formula & symmetry & system & functional & volume [Å^3/atom] \\
\hline
La₄MgAgPb₂ & P4/nmm & superlattice with a 2 + 2 repeat & DFT-PBEsol & 29 \\